First-principles data

Crystal, Symmetry, Case, Theory, Change in volume [%]
Al₂MgO₆Sn, R32, at 12 GPa, DFT (r2SCAN), -5.379